Simulation summary

Na2CdPbO4 (P2/m), Bi atom occupying a Pb lattice site (Bi(Pb)), substituted fraction x = 1/4 / MS-B86bl / theoretical widest DOS gap near the Fermi level EF: 0.794 eV / theoretical energy gap between occupied and unoccupied states: 0.000 eV
TaCo4Al5 (P4/mmm), (110) surface, 8.0 Å film / mBEEF / mean density of states in a window of roughly ±0.2 eV centred on EF: 0.673 states/eV per atom
Mg4Ag5AuInHg (P2/m) / DFT (r2SCAN) / theoretical density: 8.649 g/cm3 / mean nearest-neighbour (NN) spacing: 2.843 angstrom / a-axis lattice constant: 5.823 angstrom / cell parameter along the b axis: 4.654 angstrom / lattice parameter c: 8.140 angstrom / interaxial angle β in the conventional cell: 90.85 °
VMo3 (Immm) / PET-MAD-S 1.6 (machine-learned potential) / lowest Γ-point phonon frequency excluding acoustic modes (imaginary reported as negative): 166.3 1/cm
(001)-oriented Rb2MoO2S2 surface (C2/c), 12.7 Å slab / sX-LDA / E_vac − E_CBM: 3.35 eV
SrHg2InBi (C2/m) / rMGGAC / mean density of states in a window of roughly ±0.4 eV centred on EF: 0.255 states/eV per atom
La5PSe4 (I4/mmm), neutral Se vacancy (site 1 of 2), 30-atom cell, from the pure elements / DFT (LDA) (remark: doubtful: it includes the strain energy of another functional's geometry) / formation enthalpy: 4.85 eV
BaNi2Ga2 (Cmcm), neutral Ba vacancy, 30-atom cell / DFT (r2SCAN) / average nearest-neighbor outward relaxation at the defect site: -0.012 angstrom / greatest distance moved by any host atom: 0.493 angstrom
(100)-oriented SrMgZnGe2 surface (I-4m2), 10.9 Å slab / r²SCAN+SOC / theoretical electronic band gap: 0.00 eV
(100)-oriented VMoTaO6 surface (P-42_1m), 9.5 Å slab / DFT (PBEsol) / E_surf: 1.42 J m-2
ScBiO3 (Pnma) / DFT (PBEsol) / E_f: -2.43 eV atom⁻¹
hexagonal Laves phase Be2W, Zr atom occupying a W lattice site (Zr(W)), substituted fraction x = 1/12 / TM / mean density of states in a window of roughly ±0.4 eV centred on EF: 0.292 states/eV per atom
CsCO3 (R-3c), (11-20) surface, 5.9 Å film / r²SCAN+D3(BJ) / WF: 5.70 eV
BaIn6Al2 (P4/mmm) / MACE-MPA-0 (machine-learned potential) (remark: doubtful: it relaxed to a cell whose proportions differ from the given one's by over 8%) / E_f: -0.10 eV atom⁻¹
Pt4Cu3Al3 (P1), neutral Pt vacancy (next to 3 Al, 5 Cu and 3 Pt), 30-atom cell / SOGGA11 / mean density of states in a window of roughly ±0.4 eV centred on EF: 0.396 states/eV per atom
FrGaSSe (P-1) / DFT (PBEsol) / cell volume per atom: 32.6 Å³ per atom